Relaxed structures from a DFT study of the reaction Et* → CH2=CH2* + H* (ligand's decomposition on a metal; following C2H6 → Et* + H) on bare Ir(111)

They can include metastable forms and reference structures, such as a clean host or a free molecule. Learned potentials proposed many of the starting structures, and made any amorphous part.

A slab (C2H5Ir64), relaxed in r2SCAN+rVV10 with the first 32 atoms held:
71
Lattice="10.8437 0 0 -5.4218 9.3909 0 0 0 22.5" pbc="T T F"
Ir 0 1.565 6
Ir 2.711 1.565 6
Ir 5.422 1.565 6
Ir 8.133 1.565 6
Ir -1.355 3.913 6
Ir 1.355 3.913 6
Ir 4.066 3.913 6
Ir 6.777 3.913 6
Ir -2.711 6.261 6
Ir 0 6.261 6
Ir 2.711 6.261 6
Ir 5.422 6.261 6
Ir -4.066 8.608 6
Ir -1.355 8.608 6
Ir 1.355 8.608 6
Ir 4.066 8.608 6
Ir 1.355 0.783 8.213
Ir 4.066 0.783 8.213
Ir 6.777 0.783 8.213
Ir 9.488 0.783 8.213
Ir 0 3.13 8.213
Ir 2.711 3.13 8.213
Ir 5.422 3.13 8.213
Ir 8.133 3.13 8.213
Ir -1.356 5.478 8.213
Ir 1.355 5.478 8.213
Ir 4.066 5.478 8.213
Ir 6.777 5.478 8.213
Ir -2.711 7.826 8.213
Ir 0 7.826 8.213
Ir 2.711 7.826 8.213
Ir 5.422 7.826 8.213
Ir -0.001 0.006 10.392
Ir 2.705 0.006 10.393
Ir 5.418 0.001 10.39
Ir 8.13 0.001 10.391
Ir 6.774 2.35 10.39
Ir -1.354 2.353 10.391
Ir 1.353 2.363 10.41
Ir 4.058 2.352 10.392
Ir -2.709 4.698 10.391
Ir 0.009 4.689 10.408
Ir 2.696 4.691 10.407
Ir 5.413 4.696 10.394
Ir -1.356 7.04 10.392
Ir 1.352 7.039 10.391
Ir 4.062 7.04 10.393
Ir 6.775 7.046 10.389
Ir -0.01 1.554 12.563
Ir 2.719 1.555 12.565
Ir 5.426 1.562 12.566
Ir 8.131 1.563 12.567
Ir -1.368 3.909 12.563
Ir 4.079 3.91 12.563
Ir 6.779 3.914 12.568
Ir -2.712 6.261 12.569
Ir -0.003 6.274 12.564
Ir 2.712 6.274 12.564
Ir 5.425 6.262 12.568
Ir -4.067 8.605 12.568
Ir -1.358 8.608 12.569
Ir 1.354 8.61 12.567
Ir 4.067 8.606 12.569
Ir 1.36 3.911 12.705
C 1.272 3.903 14.828
H 0.685 3.021 15.097
H 0.684 4.784 15.099
H 3.2 3.017 15.31
H 3.203 4.787 15.306
C 2.605 3.903 15.547
H 2.439 3.905 16.632

A slab (C2H5Ir64), relaxed in r2SCAN+rVV10 with the first 32 atoms held:
71
Lattice="10.8437 0 0 -5.4218 9.3909 0 0 0 22.5" pbc="T T F"
Ir 0 1.565 6
Ir 2.711 1.565 6
Ir 5.422 1.565 6
Ir 8.133 1.565 6
Ir -1.356 3.913 6
Ir 1.356 3.913 6
Ir 4.066 3.913 6
Ir 6.777 3.913 6
Ir -2.711 6.261 6
Ir 0 6.261 6
Ir 2.711 6.261 6
Ir 5.422 6.261 6
Ir -4.066 8.608 6
Ir -1.356 8.608 6
Ir 1.356 8.608 6
Ir 4.066 8.608 6
Ir 1.356 0.783 8.214
Ir 4.066 0.783 8.214
Ir 6.777 0.783 8.214
Ir 9.488 0.783 8.214
Ir 0 3.13 8.214
Ir 2.711 3.13 8.214
Ir 5.422 3.13 8.214
Ir 8.133 3.13 8.214
Ir -1.356 5.478 8.214
Ir 1.356 5.478 8.214
Ir 4.066 5.478 8.214
Ir 6.777 5.478 8.214
Ir -2.711 7.826 8.214
Ir 0 7.826 8.214
Ir 2.711 7.826 8.214
Ir 5.422 7.826 8.214
Ir 0 0.006 10.392
Ir 2.705 0.005 10.392
Ir 5.418 0.002 10.39
Ir 8.131 0.002 10.39
Ir -1.354 2.352 10.392
Ir 1.353 2.36 10.406
Ir 4.059 2.352 10.392
Ir 6.774 2.35 10.391
Ir -2.708 4.697 10.392
Ir 0.011 4.688 10.409
Ir 2.697 4.689 10.409
Ir 5.414 4.697 10.392
Ir -1.354 7.039 10.394
Ir 1.353 7.04 10.392
Ir 4.06 7.041 10.395
Ir 6.775 7.045 10.39
Ir -0.009 1.557 12.564
Ir 2.72 1.558 12.564
Ir 5.424 1.564 12.567
Ir 8.131 1.564 12.567
Ir -1.369 3.909 12.565
Ir 4.08 3.909 12.565
Ir 6.777 3.915 12.569
Ir -2.714 6.262 12.569
Ir -0.007 6.272 12.565
Ir 2.719 6.273 12.565
Ir 5.426 6.262 12.569
Ir -4.066 8.607 12.569
Ir -1.357 8.609 12.569
Ir 1.355 8.614 12.566
Ir 4.069 8.609 12.57
Ir 1.356 3.919 12.704
C 1.352 3.906 14.825
H 0.47 3.33 15.117
H 2.234 3.33 15.118
H 0.467 5.856 15.22
H 2.236 5.856 15.225
C 1.351 5.264 15.491
H 1.347 5.15 16.582

A slab (C2H5Ir64), relaxed in r2SCAN+rVV10 with the first 32 atoms held:
71
Lattice="10.8437 0 0 -5.4218 9.3909 0 0 0 22.5" pbc="T T F"
Ir 0 1.565 6
Ir 2.711 1.565 6
Ir 5.422 1.565 6
Ir 8.133 1.565 6
Ir -1.355 3.913 6
Ir 1.355 3.913 6
Ir 4.066 3.913 6
Ir 6.777 3.913 6
Ir -2.711 6.261 6
Ir 0 6.261 6
Ir 2.711 6.261 6
Ir 5.422 6.261 6
Ir -4.066 8.608 6
Ir -1.355 8.608 6
Ir 1.355 8.608 6
Ir 4.066 8.608 6
Ir 1.355 0.783 8.213
Ir 4.066 0.783 8.213
Ir 6.777 0.783 8.213
Ir 9.488 0.783 8.213
Ir 0 3.13 8.213
Ir 2.711 3.13 8.213
Ir 5.422 3.13 8.213
Ir 8.133 3.13 8.213
Ir -1.356 5.478 8.213
Ir 1.355 5.478 8.213
Ir 4.066 5.478 8.213
Ir 6.777 5.478 8.213
Ir -2.711 7.826 8.213
Ir 0 7.826 8.213
Ir 2.711 7.826 8.213
Ir 5.422 7.826 8.213
Ir -0.001 0.006 10.392
Ir 2.705 0.006 10.392
Ir 5.418 0.001 10.39
Ir 8.13 0.001 10.391
Ir 6.774 2.349 10.391
Ir -1.353 2.353 10.391
Ir 1.353 2.362 10.409
Ir 4.058 2.352 10.392
Ir -2.709 4.697 10.392
Ir 0.01 4.689 10.409
Ir 2.697 4.69 10.406
Ir 5.414 4.697 10.394
Ir -4.068 7.045 10.389
Ir -1.356 7.039 10.392
Ir 1.352 7.039 10.392
Ir 4.061 7.041 10.394
Ir -0.01 1.555 12.564
Ir 2.721 1.555 12.565
Ir 5.425 1.562 12.567
Ir 8.131 1.564 12.568
Ir -1.368 3.909 12.563
Ir 4.08 3.907 12.565
Ir 6.779 3.915 12.568
Ir -2.712 6.261 12.568
Ir -0.004 6.274 12.564
Ir 2.713 6.276 12.565
Ir 5.425 6.262 12.567
Ir -4.066 8.606 12.568
Ir -1.357 8.607 12.569
Ir 1.354 8.611 12.567
Ir 4.069 8.608 12.569
Ir 1.36 3.914 12.696
C 1.329 3.904 14.818
H 1.269 2.852 15.11
H 0.387 4.38 15.104
H 3.457 4.111 15.234
H 2.576 5.644 15.218
C 2.501 4.584 15.491
H 2.391 4.533 16.581

A slab (C2H5Ir64), relaxed in r2SCAN+rVV10 with the first 32 atoms held:
71
Lattice="10.8437 0 0 -5.4218 9.3909 0 0 0 22.5" pbc="T T F"
Ir 0 1.565 6
Ir 2.711 1.565 6
Ir 5.422 1.565 6
Ir 8.133 1.565 6
Ir -1.355 3.913 6
Ir 1.355 3.913 6
Ir 4.066 3.913 6
Ir 6.777 3.913 6
Ir -2.711 6.261 6
Ir 0 6.261 6
Ir 2.711 6.261 6
Ir 5.422 6.261 6
Ir -4.066 8.608 6
Ir -1.355 8.608 6
Ir 1.355 8.608 6
Ir 4.066 8.608 6
Ir 1.355 0.783 8.213
Ir 4.066 0.783 8.213
Ir 6.777 0.783 8.213
Ir 9.488 0.783 8.213
Ir 0 3.13 8.213
Ir 2.711 3.13 8.213
Ir 5.422 3.13 8.213
Ir 8.133 3.13 8.213
Ir -1.356 5.478 8.213
Ir 1.355 5.478 8.213
Ir 4.066 5.478 8.213
Ir 6.777 5.478 8.213
Ir -2.711 7.826 8.213
Ir 0 7.826 8.213
Ir 2.711 7.826 8.213
Ir 5.422 7.826 8.213
Ir -0.004 0.009 10.405
Ir 2.699 0.009 10.39
Ir -1.346 2.347 10.402
Ir 6.781 2.347 10.39
Ir 1.346 2.359 10.42
Ir 4.051 2.351 10.391
Ir -2.704 4.692 10.393
Ir 0.014 4.688 10.403
Ir 2.702 4.696 10.415
Ir 5.414 4.7 10.388
Ir -1.352 7.04 10.387
Ir 1.365 7.032 10.404
Ir 4.056 7.043 10.406
Ir 6.766 7.054 10.392
Ir -0.001 9.388 10.39
Ir 2.713 9.389 10.392
Ir -0.037 6.282 12.549
Ir 2.727 1.557 12.566
Ir 5.422 1.56 12.565
Ir 8.12 1.564 12.566
Ir -1.37 3.919 12.565
Ir 4.105 3.894 12.556
Ir 6.783 3.916 12.567
Ir -2.721 6.263 12.565
Ir 5.426 6.256 12.564
Ir -4.062 8.599 12.566
Ir -1.362 8.612 12.565
Ir 1.351 8.618 12.566
Ir 4.055 8.603 12.568
Ir -0.007 1.559 12.651
Ir 1.361 3.933 12.666
Ir 2.703 6.261 12.681
H 0.01 1.548 14.237
C 1.657 4.431 14.719
C 2.372 5.741 14.725
H 2.236 3.606 15.136
H 1.789 6.561 15.146
H 0.658 4.462 15.156
H 3.368 5.707 15.169

A slab (C2H5Ir64), relaxed in r2SCAN+rVV10 with the first 32 atoms held:
71
Lattice="10.8437 0 0 -5.4218 9.3909 0 0 0 22.5" pbc="T T F"
Ir 0 1.565 6
Ir 2.711 1.565 6
Ir 5.422 1.565 6
Ir 8.133 1.565 6
Ir -1.355 3.913 6
Ir 1.355 3.913 6
Ir 4.066 3.913 6
Ir 6.777 3.913 6
Ir -2.711 6.261 6
Ir 0 6.261 6
Ir 2.711 6.261 6
Ir 5.422 6.261 6
Ir -4.066 8.608 6
Ir -1.355 8.608 6
Ir 1.355 8.608 6
Ir 4.066 8.608 6
Ir 1.355 0.783 8.213
Ir 4.066 0.783 8.213
Ir 6.777 0.783 8.213
Ir 9.488 0.783 8.213
Ir 0 3.13 8.213
Ir 2.711 3.13 8.213
Ir 5.422 3.13 8.213
Ir 8.133 3.13 8.213
Ir -1.356 5.478 8.213
Ir 1.355 5.478 8.213
Ir 4.066 5.478 8.213
Ir 6.777 5.478 8.213
Ir -2.711 7.826 8.213
Ir 0 7.826 8.213
Ir 2.711 7.826 8.213
Ir 5.422 7.826 8.213
Ir -0.005 0.007 10.392
Ir 2.703 0.008 10.388
Ir 6.777 2.349 10.387
Ir -1.35 2.354 10.395
Ir 1.352 2.365 10.409
Ir 4.056 2.353 10.388
Ir -2.705 4.695 10.387
Ir 0.014 4.691 10.411
Ir 2.7 4.697 10.414
Ir 5.413 4.7 10.388
Ir -1.35 7.041 10.388
Ir 1.364 7.03 10.404
Ir 4.054 7.037 10.403
Ir 6.768 7.048 10.387
Ir 0 9.388 10.386
Ir 2.709 9.389 10.39
Ir -0.005 1.527 12.59
Ir 2.73 1.556 12.566
Ir 5.423 1.56 12.563
Ir 8.114 1.559 12.567
Ir -1.396 3.928 12.589
Ir 4.103 3.892 12.555
Ir 6.782 3.917 12.562
Ir -2.719 6.266 12.564
Ir -0.034 6.296 12.555
Ir 5.432 6.262 12.561
Ir -4.064 8.608 12.565
Ir -1.364 8.616 12.564
Ir 1.354 8.62 12.563
Ir 4.067 8.62 12.563
Ir 1.392 3.948 12.742
Ir 2.712 6.268 12.663
H -0.021 3.083 13.592
C 2.487 5.838 14.733
C 1.758 4.54 14.773
H 3.497 5.799 15.141
H 2.333 3.717 15.2
H 0.773 4.606 15.234
H 1.93 6.673 15.157

A slab (C2H5Ir64), relaxed in r2SCAN+rVV10 with the first 32 atoms held:
71
Lattice="10.8437 0 0 -5.4218 9.3909 0 0 0 22.5" pbc="T T F"
Ir 0 1.565 6
Ir 2.711 1.565 6
Ir 5.422 1.565 6
Ir 8.133 1.565 6
Ir -1.355 3.913 6
Ir 1.355 3.913 6
Ir 4.066 3.913 6
Ir 6.777 3.913 6
Ir -2.711 6.261 6
Ir 0 6.261 6
Ir 2.711 6.261 6
Ir 5.422 6.261 6
Ir -4.066 8.608 6
Ir -1.355 8.608 6
Ir 1.355 8.608 6
Ir 4.066 8.608 6
Ir 1.355 0.783 8.213
Ir 4.066 0.783 8.213
Ir 6.777 0.783 8.213
Ir 9.488 0.783 8.213
Ir 0 3.13 8.213
Ir 2.711 3.13 8.213
Ir 5.422 3.13 8.213
Ir 8.133 3.13 8.213
Ir -1.356 5.478 8.213
Ir 1.355 5.478 8.213
Ir 4.066 5.478 8.213
Ir 6.777 5.478 8.213
Ir -2.711 7.826 8.213
Ir 0 7.826 8.213
Ir 2.711 7.826 8.213
Ir 5.422 7.826 8.213
Ir 2.701 0.005 10.389
Ir 10.837 0 10.394
Ir 6.774 2.348 10.386
Ir -1.355 2.353 10.389
Ir 1.353 2.361 10.402
Ir 4.058 2.355 10.388
Ir -2.71 4.697 10.387
Ir 0.014 4.693 10.401
Ir 2.706 4.703 10.415
Ir 5.41 4.702 10.389
Ir -1.351 7.039 10.388
Ir 1.37 7.032 10.408
Ir 4.055 7.038 10.406
Ir 6.765 7.048 10.388
Ir 0 9.386 10.389
Ir 2.708 9.383 10.39
Ir -0.036 6.281 12.549
Ir -0.009 1.56 12.563
Ir 2.715 1.559 12.562
Ir 5.422 1.557 12.564
Ir 8.128 1.568 12.564
Ir -1.37 3.908 12.562
Ir 4.1 3.88 12.558
Ir 6.783 3.915 12.564
Ir 5.454 6.242 12.592
Ir -2.72 6.263 12.564
Ir -4.053 8.617 12.564
Ir -1.363 8.614 12.565
Ir 1.341 8.625 12.565
Ir 4.063 8.65 12.596
Ir 1.347 3.912 12.666
Ir 2.67 6.234 12.747
H 4.086 7.101 13.59
C 1.558 4.361 14.733
C 2.277 5.665 14.777
H 0.548 4.393 15.141
H 2.12 3.528 15.156
H 1.69 6.485 15.191
H 3.256 5.609 15.253

A slab (C2H5Ir64), relaxed in r2SCAN+rVV10 with the first 32 atoms held:
71
Lattice="10.8437 0 0 -5.4218 9.3909 0 0 0 22.5" pbc="T T F"
Ir 0 1.565 6
Ir 2.711 1.565 6
Ir 5.422 1.565 6
Ir 8.133 1.565 6
Ir -1.356 3.913 6
Ir 1.356 3.913 6
Ir 4.066 3.913 6
Ir 6.777 3.913 6
Ir -2.711 6.261 6
Ir 0 6.261 6
Ir 2.711 6.261 6
Ir 5.422 6.261 6
Ir -4.066 8.608 6
Ir -1.356 8.608 6
Ir 1.356 8.608 6
Ir 4.066 8.608 6
Ir 1.356 0.783 8.214
Ir 4.066 0.783 8.214
Ir 6.777 0.783 8.214
Ir 9.488 0.783 8.214
Ir 0 3.13 8.214
Ir 2.711 3.13 8.214
Ir 5.422 3.13 8.214
Ir 8.133 3.13 8.214
Ir -1.356 5.478 8.214
Ir 1.356 5.478 8.214
Ir 4.066 5.478 8.214
Ir 6.777 5.478 8.214
Ir -2.711 7.826 8.214
Ir 0 7.826 8.214
Ir 2.711 7.826 8.214
Ir 5.422 7.826 8.214
Ir 2.708 0.008 10.391
Ir 10.84 0 10.392
Ir 6.774 2.349 10.387
Ir -1.351 2.352 10.387
Ir 1.353 2.368 10.413
Ir 4.056 2.36 10.389
Ir -2.705 4.695 10.391
Ir 0.014 4.691 10.404
Ir 2.693 4.698 10.432
Ir 5.409 4.697 10.392
Ir -1.344 7.036 10.395
Ir 1.363 7.032 10.4
Ir 4.059 7.039 10.397
Ir 6.769 7.042 10.387
Ir 0.003 9.389 10.392
Ir 2.709 9.386 10.388
Ir -0.016 1.547 12.558
Ir 2.721 1.542 12.556
Ir 5.426 1.563 12.565
Ir 8.128 1.565 12.564
Ir -1.373 3.904 12.554
Ir 4.098 3.908 12.56
Ir 6.782 3.912 12.564
Ir -2.711 6.264 12.566
Ir -0.013 6.279 12.555
Ir 2.724 6.288 12.638
Ir 5.441 6.262 12.564
Ir -4.061 8.604 12.566
Ir -1.356 8.608 12.566
Ir 1.351 8.623 12.564
Ir 4.076 8.623 12.565
Ir 1.354 3.896 12.822
H 2.777 6.358 14.224
C 1.938 3.524 14.882
C 0.718 4.239 14.877
H 1.933 2.465 15.119
H -0.207 3.72 15.106
H 2.857 4.044 15.13
H 0.717 5.297 15.118
